{"formula": "wurtzite gallium(III) nitride", "case": "Sc_Ga-N_i complex, charge +2, Cs symmetry, local vibrational mode: the highest of 3, mainly a stretch of N-N", "xc": "HSE06 at r²SCAN's lattice", "harmonic wavenumber [cm-1]": 1997}
{"formula": "cyclo[CCH2CH2CHCHCH2CH2CH] adsorbed on Ir(111) precovered with 3.7 N per nm²", "case": "1.61 nm² cell", "xc": "optB88-vdW//rev-vdW-DF2", "remark": "the same calculation in rev-vdW-DF2 missed its lab check on clean surfaces; the clean surface's cell may differ in width", "change in adsorption energy from the clean surface (positive if weaker) [eV]": 0.23}